{"compound": "Ba3 Fe2 O9 Y1", "space_group": "P3m1", "method": "r²SCAN+U", "shear modulus [GPa]": 59.4, "Young's modulus [GPa]": 153, "Poisson ratio": 0.29, "density [g/cm³]": 5.96, "hydrostatic bulk modulus [GPa]": 119, "universal anisotropy index": 0.18}